Calculated properties

compound  system  functional  remark  a-axis lattice constant [angstrom]  cell parameter b [angstrom]  lattice parameter c [angstrom]
Ca,Mo-codoped polar orthorhombic ZrO₂ (Pca2₁) with 3.12% Ca and 3.12% Mo on the cation sites  σ = 0, single SQS configuration, Zr₃₀CaMoO₆₄  r2SCAN+rVV10  not checked against measurements  5.277  5.064  5.089